First-principles data

| Compound | Case | Functional | Remark | Result |
|---|---|---|---|---|
| NH2 + O → NH + OH reaction with all species adsorbed on Ru(0001) | - | harmonic transition-state theory on rev-vdW-DF2 | this method missed its lab check on barriers | lg(k_f/s⁻¹) at 200 °C, site-normalised, unit coverages 0.6; lg(k_f/s⁻¹) at 300 °C, site-normalised, unit coverages 2.8; lg(k_f/s⁻¹) at 400 °C, site-normalised, unit coverages 4.4; log10 of the site-normalized backward rate constant in s⁻¹ at unit coverages, 300 °C 2.6 |
| TiCl2* + H* → TiCl* + HCl* on the Si-terminated TiSi(210) surface (b < c < a) | - | harmonic transition-state theory on r2SCAN+rVV10//rev-vdW-DF2 | the same calculation in rev-vdW-DF2 missed its lab check on barriers; a stray imaginary mode, so a lower structure may lie near; no saddle was found on the path | lg(k_f/s⁻¹) at 200 °C, site-normalised, unit coverages -11.4; lg(k_f/s⁻¹) at 300 °C, site-normalised, unit coverages -6.5; lg(k_f/s⁻¹) at 400 °C, site-normalised, unit coverages -3.1; log10 of the site-normalized backward rate constant in s⁻¹ at unit coverages, 300 °C 12.2 |
| SiH4(ads) → SiH3(ads) + H(ads) on Ni-terminated δ-Ni2Si(100) (axes b < a < c) | - | harmonic transition-state theory on optB88-vdW//rev-vdW-DF2 | the same calculation in rev-vdW-DF2 missed its lab check on barriers | log10(k_1/s⁻¹), forward step, T = 200 °C 12.2; log10(k_1/s⁻¹), forward step, T = 300 °C 12.3; log10(k_1/s⁻¹), forward step, T = 400 °C 12.4; log10 of the site-normalized backward rate constant in s⁻¹ at unit coverages, 300 °C 10.0; log10 γ at 300 °C, γ = reaction probability per gas-surface collision 0.0 |
| the reaction Al(CH3CH(CH2)CH3)2* + TaCl5* → Al(CH3CH(CH2)CH3)2Cl* + TaCl4* on Al-terminated Al3Ta(110) | - | harmonic transition-state theory on rev-vdW-DF2 | this method missed its lab check on barriers; a lower minimum lies just before the saddle | lg(k_f/s⁻¹) at 200 °C, site-normalised, unit coverages 10.8; lg(k_f/s⁻¹) at 300 °C, site-normalised, unit coverages 11.0; lg(k_f/s⁻¹) at 400 °C, site-normalised, unit coverages 11.2 |
| reaction Si2H6* → SiH3SiH2* + H* on Si-terminated CoSi2(111) precovered with 5.4 SiCl per nm² | lateral cell area: 1.12 nm² | harmonic transition-state theory on RPBE//rev-vdW-DF2 | the reactant is unbound in this method, so this means little | log10(k_1/s⁻¹), forward step, T = 200 °C 2.1; log10(k_1/s⁻¹), forward step, T = 300 °C 3.8; log10(k_1/s⁻¹), forward step, T = 400 °C 4.9 |
| the reaction SiCl4* → SiCl3* + Cl* on Rh(211) | - | harmonic transition-state theory on RPBE//rev-vdW-DF2 | the saddle is mainly another motion than the bond's breaking; further bonds break past the saddle; the reactant is unbound in this method, so this means little | log10(k_1/s⁻¹), forward step, T = 200 °C 10.5; log10(k_1/s⁻¹), forward step, T = 300 °C 10.8; log10(k_1/s⁻¹), forward step, T = 400 °C 11.1 |
| CH3CCH_ad → CH2CCH_ad + H_ad on PtSi (011) (Si-terminated, axes b < a < c) | - | harmonic transition-state theory on optB88-vdW//rev-vdW-DF2 | the same calculation in rev-vdW-DF2 missed its lab check on barriers; no saddle, as the path falls straight to the products | log10(k_1/s⁻¹), forward step, T = 200 °C -0.8; log10(k_1/s⁻¹), forward step, T = 300 °C 1.6; log10(k_1/s⁻¹), forward step, T = 400 °C 3.4; log10 of the site-normalized backward rate constant in s⁻¹ at unit coverages, 300 °C 4.7; log10 γ at 300 °C, γ = reaction probability per gas-surface collision 0.0 |
| CH2N(ads) → HCN(ads) + H(ads) on RhAl(110) with mixed Al/Rh termination | - | harmonic transition-state theory on optB88-vdW//rev-vdW-DF2 | the same calculation in rev-vdW-DF2 missed its lab check on barriers | log10(k_1/s⁻¹), forward step, T = 200 °C 2.3; log10(k_1/s⁻¹), forward step, T = 300 °C 4.3; log10(k_1/s⁻¹), forward step, T = 400 °C 5.6; log10 of the site-normalized backward rate constant in s⁻¹ at unit coverages, 300 °C 5.4 |
| Al(CH3)Cl* dissociation into AlCl* and CH3* on Co(0001) | - | harmonic transition-state theory on RPBE//rev-vdW-DF2 | no saddle, as the path falls straight to the products | log10(k_1/s⁻¹), forward step, T = 200 °C 7.5; log10(k_1/s⁻¹), forward step, T = 300 °C 8.2; log10(k_1/s⁻¹), forward step, T = 400 °C 8.7; log10 of the site-normalized backward rate constant in s⁻¹ at unit coverages, 300 °C 8.5 |
| dissociation of adsorbed CH3O into CH3* and O* on Si-terminated Mo3Si(110) | - | harmonic transition-state theory on RPBE//rev-vdW-DF2 | - | log10(k_1/s⁻¹), forward step, T = 200 °C -4.3; log10(k_1/s⁻¹), forward step, T = 300 °C -1.2; log10(k_1/s⁻¹), forward step, T = 400 °C 1.0; log10 of the site-normalized backward rate constant in s⁻¹ at unit coverages, 300 °C -6.6 |
| surface reaction cyclo[CH2CH2CH2CH2CH](ads) → cyclo[CH2CH2CH2CHCH](ads) + H(ads) on Al3Sc(111) with mixed Al/Sc termination | - | harmonic transition-state theory on r2SCAN+rVV10//rev-vdW-DF2 | the same calculation in rev-vdW-DF2 missed its lab check on barriers | log10(k_1/s⁻¹), forward step, T = 200 °C 7.0; log10(k_1/s⁻¹), forward step, T = 300 °C 8.1; log10(k_1/s⁻¹), forward step, T = 400 °C 8.9; log10 of the site-normalized backward rate constant in s⁻¹ at unit coverages, 300 °C 6.9 |
| dissociation of adsorbed CCCC into 2 adsorbed C2 on the Al-terminated Al3Ti(110) surface | - | harmonic transition-state theory on RPBE//rev-vdW-DF2 | - | log10(k_1/s⁻¹), forward step, T = 200 °C 4.6; log10(k_1/s⁻¹), forward step, T = 300 °C 6.2; log10(k_1/s⁻¹), forward step, T = 400 °C 7.3; log10 of the site-normalized backward rate constant in s⁻¹ at unit coverages, 300 °C 5.0 |
| reaction NbH2(Cp)* → NbH(Cp)* + H* on Si-terminated NbSi2(10-12) | - | harmonic transition-state theory on RPBE//rev-vdW-DF2 | the surface itself rearranges | log10(k_1/s⁻¹), forward step, T = 200 °C 12.7; log10(k_1/s⁻¹), forward step, T = 300 °C 12.8; log10(k_1/s⁻¹), forward step, T = 400 °C 12.8 |
| the reaction acac* → CH3C(CH)O* + CH3CO* on Cu(111) | acac: acetylacetonate | harmonic transition-state theory on RPBE//rev-vdW-DF2 | - | log10(k_1/s⁻¹), forward step, T = 200 °C -3.1; log10(k_1/s⁻¹), forward step, T = 300 °C -0.4; log10(k_1/s⁻¹), forward step, T = 400 °C 1.4; log10 of the site-normalized backward rate constant in s⁻¹ at unit coverages, 300 °C 7.6 |
| Mo(NH3)F2* → Mo(NH3)F* + F* on the Mo/N-terminated β-Mo2N(001) surface | - | harmonic transition-state theory on optB88-vdW//rev-vdW-DF2 | the same calculation in rev-vdW-DF2 missed its lab check on barriers | log10(k_1/s⁻¹), forward step, T = 200 °C 3.9; log10(k_1/s⁻¹), forward step, T = 300 °C 5.5; log10(k_1/s⁻¹), forward step, T = 400 °C 6.5; log10 of the site-normalized backward rate constant in s⁻¹ at unit coverages, 300 °C 10.3 |
| reaction SiF* + H* → HF* + Si* on Si-terminated MnP-type RhSi(011) (axes b < a < c) | - | harmonic transition-state theory on r2SCAN+rVV10//rev-vdW-DF2 | the same calculation in rev-vdW-DF2 missed its lab check on barriers | lg(k_f/s⁻¹) at 200 °C, site-normalised, unit coverages -7.8; lg(k_f/s⁻¹) at 300 °C, site-normalised, unit coverages -4.1; lg(k_f/s⁻¹) at 400 °C, site-normalised, unit coverages -1.6; log10 of the site-normalized backward rate constant in s⁻¹ at unit coverages, 300 °C 7.2 |
| the reaction Ti(C6H6)(NH2)* → Ti(NH2)* + C6H6* on N/Ti-terminated TiN(100) | - | harmonic transition-state theory on optB88-vdW//rev-vdW-DF2 | the same calculation in rev-vdW-DF2 missed its lab check on barriers | log10(k_1/s⁻¹), forward step, T = 200 °C -4.2; log10(k_1/s⁻¹), forward step, T = 300 °C -1.0; log10(k_1/s⁻¹), forward step, T = 400 °C 1.2; log10 of the site-normalized backward rate constant in s⁻¹ at unit coverages, 300 °C 11.8 |
| SiHN(CH3)2* dissociation into N(CH3)2* and SiH* on Mo(111) | - | harmonic transition-state theory on RPBE//rev-vdW-DF2 | - | log10(k_1/s⁻¹), forward step, T = 200 °C 9.7; log10(k_1/s⁻¹), forward step, T = 300 °C 10.4; log10(k_1/s⁻¹), forward step, T = 400 °C 10.9; log10 of the site-normalized backward rate constant in s⁻¹ at unit coverages, 300 °C 8.6 |
| SiHI(ads) → SiI(ads) + H(ads) on Si-terminated tetragonal MoSi2(112) | - | harmonic transition-state theory on r2SCAN+rVV10//rev-vdW-DF2 | the same calculation in rev-vdW-DF2 missed its lab check on barriers; the surface itself rearranges | log10(k_1/s⁻¹), forward step, T = 200 °C 6.5; log10(k_1/s⁻¹), forward step, T = 300 °C 7.6; log10(k_1/s⁻¹), forward step, T = 400 °C 8.4; log10 of the site-normalized backward rate constant in s⁻¹ at unit coverages, 300 °C 5.6 |
| SiOCH3* → CH3O* + Si* step on the Si-terminated TaSi2(10-12) slab | - | harmonic transition-state theory on r2SCAN+rVV10//rev-vdW-DF2 | the same calculation in rev-vdW-DF2 missed its lab check on barriers | log10(k_1/s⁻¹), forward step, T = 200 °C 2.4; log10(k_1/s⁻¹), forward step, T = 300 °C 4.0; log10(k_1/s⁻¹), forward step, T = 400 °C 5.2; log10 of the site-normalized backward rate constant in s⁻¹ at unit coverages, 300 °C 3.3 |
| CO2* → CO* + O* on Ir(111) precovered with 5.8 × 10¹⁴ CO cm⁻² | lateral cell area: 1.03 nm² | harmonic transition-state theory on r2SCAN+rVV10//rev-vdW-DF2 | the same calculation in rev-vdW-DF2 missed its lab check on clean surfaces' barriers | log10(k_1/s⁻¹), forward step, T = 200 °C 4.5; log10(k_1/s⁻¹), forward step, T = 300 °C 5.5; log10(k_1/s⁻¹), forward step, T = 400 °C 6.3; log10 of the site-normalized backward rate constant in s⁻¹ at unit coverages, 300 °C 1.2; base-10 logarithm of the reaction probability per incident gas molecule at 300 °C, if not blocked by the layer -6.2 |
| the reaction Al(CH2CHCH2)(C2H5)2* → Al(C2H5)2* + CH2CHCH2* on Al/Co-terminated CoAl(110) | - | harmonic transition-state theory on RPBE//rev-vdW-DF2 | a bond is so stretched that an adsorbate may be little more than its pieces; the saddle has no imaginary mode on a rigid slab | log10(k_1/s⁻¹), forward step, T = 200 °C 11.6; log10(k_1/s⁻¹), forward step, T = 300 °C 11.8; log10(k_1/s⁻¹), forward step, T = 400 °C 12.0 |
| cleavage of the acetylacetonate ligand from adsorbed AlH(acac) on Al/Ir-terminated IrAl(110) (both fragments remaining adsorbed) | acac: acetylacetonate | harmonic transition-state theory on optB88-vdW//rev-vdW-DF2 | the same calculation in rev-vdW-DF2 missed its lab check on barriers; a bond is so stretched that an adsorbate may be little more than its pieces; the saddle has no imaginary mode on a rigid slab; the surface itself rearranges; the barrier may be far too high, as the path may not begin at the reactant's lowest pose | log10(k_1/s⁻¹), forward step, T = 200 °C -8.7; log10(k_1/s⁻¹), forward step, T = 300 °C -5.4; log10(k_1/s⁻¹), forward step, T = 400 °C -3.1 |
| elementary step SiH3CH2CHCH2* → CH2CHCH2* + SiH3* on CoSi(100) with mixed Co/Si termination | - | harmonic transition-state theory on rev-vdW-DF2 | this method missed its lab check on barriers; it probably has a faster way to split | log10(k_1/s⁻¹), forward step, T = 200 °C 1.4; log10(k_1/s⁻¹), forward step, T = 300 °C 3.5; log10(k_1/s⁻¹), forward step, T = 400 °C 5.0; log10 of the site-normalized backward rate constant in s⁻¹ at unit coverages, 300 °C 2.0; log10 γ at 300 °C, γ = reaction probability per gas-surface collision 0.0 |